First-principles data

formula & symmetry & functional & remark & ω_max(Γ) [cm^-1] \\
\hline
HfZr3Cu2 & P4mm & PET-OMat-S (machine-learned potential) & without LO-TO splitting & 203 \\